NaCl-type mercury selenide was studied in mBEEF, where its density of states within about 0.4 eV of the Fermi level equals 0.451 states/eV per atom. BaCaZnAu$_{2}$ intermetallic (space group I-4m2, No. 119) was studied in r2SCAN-L, where its density of states within about 0.2 eV of the Fermi level equals 0.620 states/eV per atom.